Computed values

| Compound | Symmetry | Case | Method | Remark | Conduction-band effective mass [m0] |
|---|---|---|---|---|---|
| ordered Sc₀.₅In₀.₂₅Al₀.₂₅N | P3m1, No. 156 | - | r²SCAN | - | 0.27 |
| Au2MnGeS4 | I-4 | - | HISS | - | 0.20 |
| Mg₂SiTe₄ | I4̄2m, No. 121 | - | r²SCAN | - | 0.65 |
| ordered In₀.₅Ga₀.₁₂₅Al₀.₃₇₅As | P4̄m2, No. 115 | - | TASK | - | 0.11 |
| CdGaPSe | R3m, No. 160 | - | GGA-PBEsol | - | 0.06 |
| CsAgSn₂O₃ | C2, No. 5 | - | r²SCAN | doubtful | 0.69 |
| CsRbPb₂STe₂ | Cm, No. 8 | - | vdW-DF3-opt2 | - | 0.56 |
| CsRbZn2P2 | P-3m1 | - | vdW-DF3-opt2 | - | 0.37 |
| Al4PAs3 | P-4m2 | - | r2SCAN-L | - | 0.33 |
| Li₂AgAl₃Te₆ | P31m, No. 157 | - | r²SCAN | - | 0.32 |
| Cd₂MgS₂Te | I4̄m2, No. 119 | - | LDA | - | 0.12 |
| LaAgW₂O₈ | I4̄, No. 82 | - | r²SCAN | - | 1.42 |
| HfTiN2O | I4mm | - | optB88-vdW+U | doubtful | 0.41 |
| NaGeAs | P6₃mc, No. 186 | - | AM05 | doubtful: the gap is so narrow that the bands may be inverted | 0.24 |
| ordered MgScMo₀.₅W₀.₅O₄ | C2/m, No. 12 | - | HISS | not the ground state | 0.63 |
| LiAgGa2Se4 | I-4 | - | r²SCAN | - | 0.18 |
| HfSi₄C₅ | P3m1, No. 156 | - | GFN1-xTB (tight binding) | doubtful | 7.29 |
| Lu3Cu2AgO6 | C2/m | - | r2SCAN+rVV10 | - | 0.63 |
| SrGaTaO₅ | C2/c, No. 15 | - | r²SCAN | - | 0.75 |
| AgAuZnGeTe4 | I-4 | - | HSE | - | 0.05 |
| Al₇P₅Sb₂ | R3m, No. 160 | - | HSE | - | 0.33 |
| Ga₂Al₄PNAs₄ | Cm, No. 8 | - | GGA-PBEsol | doubtful: the gap is so narrow that the bands may be inverted | 0.09 |
| CuCdInS₃ | Cm, No. 8 | - | r²SCAN | doubtful: the gap is so narrow that the bands may be inverted | 0.08 |
| ordered Ba₀.₅Sr₀.₅F₂ | P4/mmm, No. 123 | 1 + 1 superlattice | GGA-PBEsol | - | 0.54 |
| ordered AuCd₀.₅Zn₁.₅Al₀.₅Ga₀.₅S₄ | P1, No. 1 | - | GGA-PBEsol | - | 0.15 |
| ordered Cs₀.₅Rb₀.₅AgTe | P3̄m1, No. 164 | - | GGA-PBEsol | - | 0.07 |
| SnHgSe₂ | P6₃mc, No. 186 | - | r2SCAN+rVV10 | doubtful: the gap is so narrow that the bands may be inverted | 0.22 |
| ordered In₀.₁₂₅Sc₀.₁₂₅Al₀.₇₅N | P3m1, No. 156 | - | r²SCAN | - | 0.53 |
| ordered Ga₀.₈Al₀.₂As₀.₄P₀.₆ | Imm2, No. 44 | - | GGA-PBEsol | - | 0.32 |
| Pb₃S₂Se | Cmcm, No. 63 | - | r²SCAN | - | 0.17 |
| Li₂CdPbBr₆ | R3, No. 146 | - | r²SCAN | doubtful | 1.10 |
| Li2YAlO4 | I-42m | - | TASK | doubtful | 2.40 |